First-principles data

PBEsol predicts that substitutional Al on the Ga site (Al_Ga) in GaBAs2 in R3m (1 in 7) (remark: doubtful) has a mean distance between the dopant and its 4 nearest neighbours of 2.374 angstrom.
LDA predicts that substitutional As on the O site (As_O) (next to 2 Al, 1 Cu and 1 In) in ordered CuIn0.5Al0.5O2 in P2/m (25% As) has a mean distance between the dopant and its 4 nearest neighbours of 2.404 angstrom and a relative change in mean atomic volume of 24.38 %.
PBEsol gives substitutional Sb on the Ge site (Sb_Ge) (4-fold site) in Ge2SiN4 in R3m (1 in 8) (remark: doubtful) a mean distance between the dopant and its 4 nearest neighbours of 1.997 angstrom and a relative change in mean atomic volume of 3.647 %.
PBEsol gives substitutional Sb on the Si site (Sb_Si) (site 2 of 2) in titanium orthosilicate in P2 (1 in 6) a mean distance between the dopant and its 4 nearest neighbours of 1.985 angstrom and a relative change in mean atomic volume of -7.825 %.
PBEsol gives Ga substituting for Si (site 3 of 11) in GeSi11 in Cm (1 in 33) (remark: doubtful) a mean distance between the dopant and its 4 nearest neighbours of 2.376 angstrom.
PBE predicts that substitutional Ag on the Ge site (Ag_Ge) (site 2 of 3) in germania in C2 (1 in 8) has a mean distance between the dopant and its 4 nearest neighbours of 1.994 angstrom and a relative change in mean atomic volume of -5.544 %.
r2SCAN gives substitutional Ga on the Si site (Ga_Si) (site 1 of 2) in 4H-silicon carbide (1 in 16) (remark: doubtful) a mean distance between the dopant and its 4 nearest neighbours of 1.995 angstrom.
PBEsol predicts that substitutional Co on the Si site (Co_Si) (site 6 of 9) in SnGeCSi9 in Cm (5.56% Co) has a mean distance between the dopant and its 4 nearest neighbours of 2.182 angstrom and a relative change in mean atomic volume of -6.303 %.
PBEsol gives Ag substituting for Si in SnSiO4 in I-4 (1 in 5) a mean distance between the dopant and its 4 nearest neighbours of 1.945 angstrom and a relative change in mean atomic volume of -2.634 %.
PBEsol predicts that substitutional Ga on the Si site (Ga_Si) (site 3 of 3) in Ta2Si3C5 in R3m (16.7% Ga) has a mean distance between the dopant and its 4 nearest neighbours of 2.044 angstrom and a relative change in mean atomic volume of -0.649 %.
r2SCAN predicts that substitutional Mo on the As site (Mo_As) in niobium oxide arsenate in P4/nmm (1 in 4) has a mean distance between the dopant and its 4 nearest neighbours of 1.790 angstrom and a relative change in mean atomic volume of 1.889 %.
PBEsol predicts that substitutional La on the Sr site (La_Sr) (4-fold site) in Sr5Si2Se in P4/mmm (10% La) has a mean distance between the dopant and its 4 nearest neighbours of 3.119 angstrom and a relative change in mean atomic volume of 1.137 %.
PBE predicts that substitutional Hg on the Al site (Hg_Al) in cesium aluminate in Fd-3m (1 in 8) has a mean distance between the dopant and its 4 nearest neighbours of 2.194 angstrom and a relative change in mean atomic volume of 4.418 %.
PBEsol gives substitutional Sb on the Sn site (Sb_Sn) in a sheet of tin monoxide (25% Sb) (remark: doubtful) a mean distance between the dopant and its 4 nearest neighbours of 2.131 angstrom and a per-atom area change ΔA/A0 of 0.114 %.
PBE gives substitutional Ga (Ga_Si) in c-silicon (1 in 32) (remark: doubtful) a mean distance between the dopant and its 4 nearest neighbours of 2.422 angstrom.
PBE predicts that substitutional Ta on the Hf site (Ta_Hf) in tetragonal hafnia (1 in 8) (remark: doubtful) has a mean distance between the dopant and its 4 nearest neighbours of 2.015 angstrom.